crystal & space group & system & functional & remark & result \\
\hline
monoclinic Y2Ir3Si5 & #15 & silicon-site aluminum (site 1 of 3), 1 in 20 & hybrid DFT (HSE06) & - & N(E) within ~0.4 eV of E_F 0.296 states/eV per atom \\
hexagonal Co2Al5 & #194 & cobalt-site iron (6-fold site), 1 in 8 & DFT (r2SCAN) & - & N(E) within ~0.4 eV of E_F 0.357 states/eV per atom \\
tetragonal V2Sn & #139 & (110)-oriented surface, 6.9 Å film & DFT (LDA) & - & E_vac − E_F 4.5 eV \\
AlB2-type YB2 & - & (10-11)-oriented surface, 15.9 Å film & SG4 & - & N(E) within ~0.2 eV of E_F 0.326 states/eV per atom \\
tetragonal LaRuGe3 & #107 & - & HISS & - & N(E) within ~0.4 eV of E_F 0.285 states/eV per atom \\
orthorhombic TiV6Mo5 & #65 & (010)-oriented surface, 19.4 Å film & vdW-DF3-opt2 & - & E_vac − E_F 4.9 eV \\
rhombohedral K4ZnP2 & #166 & - & WC & doubtful: it includes the strain energy of another functional's geometry & heat of formation -0.4 eV/atom \\
rhombohedral Au2InSn & #160 & (11-20)-oriented surface, 5.9 Å film & DFT (r2SCAN) & doubtful: it includes the strain energy of another functional's geometry & specific surface energy 0.6 J m-2 \\
cubic LiMoOsAl & #216 & (110)-oriented surface, 6.4 Å film & HSEsol & - & E_vac − E_F 4.1 eV \\
PbCdSnTe3 & Imm2 & (100) surface, 6.6 Å film & HSEsol+SOC & doubtful: it includes the strain energy of another functional's geometry & specific surface energy 0.5 J m-2 \\
Zr3AlC2 MAX phase & - & aluminum-site mercury, 1 in 6 & hybrid DFT (HSE06) & - & substitutional energy 0.4 eV \\
monoclinic Ga5AlP4As2 & #6 & phosphorus-site silicon (site 1 of 4), 1 in 8 & WC & - & calculated maximum gap around the Fermi energy 0.947 eV; calculated E_LUMO − E_HOMO 0.000 eV \\
monoclinic B4PAs2Sb & #8 & (010)-oriented surface, 6.8 Å film & PBEsol+D3(BJ) & - & electron affinity χ 4.9 eV \\
Sc3HfC2S2 & P3m1 & (11-20) surface, 5.1 Å film & DFT (r2SCAN) & - & specific surface energy 2.1 J m-2 \\
Sb3AsSe6 & P21/m & - & HSE06+D3 & - & unit-cell edge length a 11.84 Å; lattice parameter b 3.898 Å; c 12.51 Å; crystallographic density D_x 5.480 g cm⁻³; average nearest-neighbor distance ⟨d_NN⟩ 2.591 Å; angle between the a and c axes of the conventional cell 106.5 ° \\
Au3Ag7In2 & P2/m & Sn substituting for In, 1 in 4 & DFT (r2SCAN) & - & substitutional energy 0.2 eV \\